monoclinic InGa₄As₂N₂Sb in No. 8 / HSE12 (remark: doubtful: it includes the strain energy of another functional's geometry) / mixing enthalpy with respect to Cm InGa₄As₄Sb and Cm InGa₄N₄Sb: 81.50 meV atom⁻¹